Computed values

Hf2N2Te (P2_1/m); r2SCAN+rVV10; formation energy: -1.70 eV per atom
Al4Nb3O14 (P-1); r²SCAN; net magnetic moment: 0.00 μB per atom
Zr4Cd2GaN2 (R3m); r²SCAN; net magnetic moment: 0.00 μB per atom
Sr4Hf5N9 (P2_1/m); r²SCAN; volume: 14.0 Å³ per atom